First-principles data

Crystal	Symmetry	System	Theory	Remark	Result
tetragonal C<sub>16</sub>H<sub>20</sub>Fe<sub>4</sub>MoN<sub>4</sub>O<sub>20</sub>	I-42m	-	r2SCAN+rVV10 shifted to the HSE06 gap	-	long-wavelength refractive index 3.06; high-frequency dielectric constant ε<sub>∞</sub> 10.2; refractive index at 589 nm 1.74; long-wavelength birefringence 2.206; Δn at 589 nm 0.372; direct optical absorption onset E<sub>onset</sub> at 1 μm⁻¹ 0.44 eV
monoclinic Co<sub>2</sub>Ni<sub>3</sub>Ti<sub>4</sub>	C2/m	-	r2SCAN + spin-orbit coupling	-	magneto-crystalline anisotropy energy density K<sub>MCA</sub> 0.093 MJ/m³; magnetocrystalline anisotropy (MCA) 0.023 meV per magnetic atom
tetragonal Ga<sub>3</sub>IrSc<sub>4</sub>	P4/mmm	iridium-193 Mössbauer spectra	r2SCAN	-	ΔE<sub>Q</sub>(Ir) -0.99 mm/s; V<sub>zz</sub> at the Ir nucleus -6.41 ×10²¹ V/m²; electric field gradient asymmetry η at the iridium nucleus 0.00
Zr4MnCu3	P4/mmm	-	r2SCAN + spin-orbit coupling	-	Mn orbital magnetic moment (spin quantization axis along c) -0.007 μ_B; manganese orbital moment m<sub>orb</sub> for S ∥ a 0.000 μ_B
hexagonal FeGa<sub>5</sub>La<sub>3</sub>	P-62m	-	r2SCAN	-	Bader partial charge averaged over La sites 1.30 e; Bader partial charge averaged over Fe sites -0.33 e; Bader partial charge averaged over Ga sites -0.72 e
La4AsS2	Cmcm	-	r2SCAN+rVV10	-	D(E<sub>F</sub>) 0.52 per eV per atom; bare electronic specific heat coefficient γ 8.68 mJ/(mol K²)
Y3Ga5O12	Ia-3d	at 300 K	r2SCAN	-	size of cubic forces relative to harmonic forces in per cent for classical thermal motion 15; four-phonon scattering as a percentage of all scattering of heat-carrying phonons 3; tunnelling contribution as a percentage of thermal conductivity 12
triclinic BaCu<sub>2</sub>S<sub>3</sub>SeSi	P1	-	r2SCAN	-	root-mean-square displacement of silicon atoms along a at 298 K 0.094 Å; root-mean-square displacement of silicon atoms along b at 298 K 0.092 Å; 298 K rms displacement ⟨u_c²⟩^(1/2) of silicon atoms 0.110 Å; root-mean-square displacement of selenium atoms along a at 298 K 0.120 Å; root-mean-square displacement of selenium atoms along b at 298 K 0.118 Å; 298 K rms displacement ⟨u_c²⟩^(1/2) of selenium atoms 0.128 Å
trigonal MoSe<sub>2</sub>Te<sub>6</sub>W<sub>3</sub>	P3m1	p-type carriers	r2SCAN + spin-orbit coupling	The undoped crystal's own electrons and holes change the coefficient by 10 μV/K or more up to 10¹⁹ per cm³ at 300 K, up to 10¹⁹ at 600 K and up to 10²⁰ at 900 K, and the second set's often at heavier doping and lower temperature too. Those values, of which some even have their sign reversed, hang on the gap, and on giving electrons and holes the same relaxation time. r2SCAN usually makes a gap too narrow. HSE06 gives these bands a gap of 0.30 eV	peak τ-scaled power factor σS²/τ at room temperature 3.6 ×10¹⁰ W/(m K² s); peak τ-scaled power factor σS²/τ at 600 K 5.7 ×10¹⁰ W/(m K² s); peak τ-scaled power factor σS²/τ at 900 K 14 ×10¹⁰ W/(m K² s)
monoclinic Ni<sub>3</sub>PtSi<sub>4</sub>	P2<sub>1</sub>/m	neutral Vac<sub>Pt</sub>, platinum-rich environment	r2SCAN	ends as Ni on Pt's site, 4.4 Å from a vacancy of Ni	change in net magnetic moment 0.0 μ_B
tetragonal AuPd<sub>14</sub>Sc	P4/mmm	-	r2SCAN	-	V<sub>zz</sub> at the Au nucleus 2.43 ×10²¹ V/m²; electric field gradient asymmetry η at the gold nucleus 0.00
Bi2Te2Se	P21/m	-	HSE06 + spin-orbit coupling	-	intrinsic thermopower along the third most conductive direction at room temperature 9 μV/K; intrinsic thermopower along the third most conductive direction at 600 K 0 μV/K
MgNbAu2	P4/mmm	-	r2SCAN	-	V<sub>zz</sub> at the Au nucleus -2.25 ×10²¹ V/m²
AuNbS2	P63/mmc	-	r2SCAN	-	V<sub>zz</sub> at the Au nucleus -40.7 ×10²¹ V/m²; electric field gradient asymmetry η at the gold nucleus 0.00; magnitude of C<sub>Q</sub>(Au) 538 MHz; max. NQR freq. (Au) 269 MHz
Si (111)/InVO<sub>4</sub> (010)	-	-	r2SCAN+rVV10	-	work per unit area to separate the interface into two free surfaces 2.24 J/m²; interfacial dipole energy -2.52 eV
Sc2Ni9Cu	P4/mmm	-	r2SCAN + spin-orbit coupling	-	magneto-crystalline anisotropy energy density K<sub>MCA</sub> -0.27 MJ/m³; magnetocrystalline anisotropy (MCA) -0.048 meV per magnetic atom
InSb (111)A/ZnTiO<sub>3</sub> (0001)	-	-	r2SCAN+rVV10	-	interfacial dipole energy 0.27 eV
orthorhombic AsDyTe	Pnma	-	r2SCAN shifted to the HSE06 gap	4f levels left out	direct optical absorption onset E<sub>onset</sub> at 10 μm⁻¹ 1.09 eV
orthorhombic tungsten dichloride dioxide	Pmc2<sub>1</sub>	Cl<sub>O</sub>, Wyckoff position 2a at (0, 0.49, 0.48), chemical potentials set by the host's decomposition phases	r2SCAN+rVV10 with HSE06 band edges	further charges may be stable	formation energy with the Fermi level at midgap -0.10 eV
C2/c Y2MoO6(100) on R-3c LaAlO3(01-12)	-	-	r2SCAN+rVV10 with HSE06 band edges	this method missed its lab check	VBO (Y<sub>2</sub>MoO<sub>6</sub> − LaAlO<sub>3</sub>) -0.05 eV
cubic AlRhY<sub>4</sub>	F-43m	neutral Vac<sub>Al</sub>, aluminum-rich environment	r2SCAN	ends as Rh on Al's site, 4.9 Å from a vacancy of Rh	formation enthalpy 2.14 eV
Pu2N2F7	Cmmm	-	r2SCAN+rVV10	-	depth of the opposite-spin VBM below the overall VBM 4.09 eV; CBM offset between the two spin channels 1.63 eV
ZnTe	P6422	holes	HSE06 + spin-orbit coupling	-	Seebeck coefficient (1e+21 cm⁻³ doping, 600 K) 37 μV/K
MgO (100)/GeSb<sub>2</sub>Te<sub>4</sub> (0001) interface	-	-	r2SCAN+rVV10 with HSE06 band edges	this method missed its lab check	CBO (MgO − GeSb<sub>2</sub>Te<sub>4</sub>) 4.80 eV